compound, space group, theory, result
BaNiScS3, "P-1, no. 2", r2SCAN, EFG tensor eigenvalue V_zz for Ba -8.05 ×10²¹ V/m²; EFG asymmetry parameter η at the Ba site 0.15; Ba quadrupolar coupling constant C_Q (absolute value) 45.9 MHz; Ba NQR frequency ν_NQR (highest line) 23.0 MHz; EFG tensor eigenvalue V_zz for Ni 5.28 ×10²¹ V/m²; EFG asymmetry parameter η at the Ni site 0.34
YIr3Zn2, P6/mmm, r2SCAN, formation energy from the elements -0.46 eV atom⁻¹
Ca2LaGeS4Cl3, "Cmc2_1, no. 36", r2SCAN, mean Bader atomic volume of calcium 13.4 Å^3; mean Bader atomic volume of lanthanum 20.7 Å^3; mean Bader atomic volume of germanium 12.2 Å^3; mean Bader atomic volume of sulfur 28.0 Å^3; mean Bader atomic volume of chlorine 29.4 Å^3
AlGeF5, "Immm, no. 71", HSE06, calculated band gap E_g 5.20 eV
IrCuCdH6, "C2, no. 5", r2SCAN, m_e* along b 0.29 m0; electron effective mass in a direction tilted 19 degrees from the perpendicular to the ab plane 0.69 m0; electron effective mass along a direction 19° from [100] 2.4 m0
Y9Al5S21, "R3, no. 146", r2SCAN, slope of E_g versus pressure -2.9 meV/GPa; calculated volume deformation potential of the band gap a_V 0.19 eV; bulk modulus B 66.4 GPa
Ir4PdGa5, "P4/mmm, no. 123", r2SCAN, volume-specific absorption cross-section σ_abs/V of a small sphere in H₂O (400–700 nm) 18 μm²/μm³; volume-specific absorption cross-section σ_abs/V of a small sphere in H₂O (700–1350 nm) 6.1 μm²/μm³
Sc2AgAu4Al, R-3m, r2SCAN, Re(ε) at 633 nm -9.3; imaginary part of the dielectric function at 633 nm 7.2
Sr2MgPd4Ga3, "P-4m2, no. 115", r2SCAN, electron occupation of the 4d subshell per palladium atom 9.4; band center ε_4d − E_F of occupied Pd states -3.33 eV; electron occupation of the 4s subshell per gallium atom 1.4; band center ε_4s − E_F of occupied Ga states -6.48 eV; electron occupation of the 4p subshell per gallium atom 2.4; band center ε_4p − E_F of occupied Ga states -2.62 eV
ZrNiIn, "P-62m, no. 189", r2SCAN, plasma frequency 2.56 eV; r.m.s. Fermi speed 3.75 ×10⁵ m/s; product of resistivity and mean free path 28.2 ×10⁻¹⁶ Ω m²; lowest plasma frequency ω_p 0.70 eV; max. plasma freq. 4.33 eV; ρλ product along the best axis 9.91 ×10⁻¹⁶ Ω m²
CuPt3O6, "Cmmm, no. 65", r2SCAN+U, Im ε_inter at ħω = 3 eV 8.5; Im ε_inter at ħω = 5 eV 6.7
La3CuAg2, "P4/mmm, no. 123", r2SCAN, Im ε_inter at ħω = 3 eV 7.3; Im ε_inter at ħω = 5 eV 5.6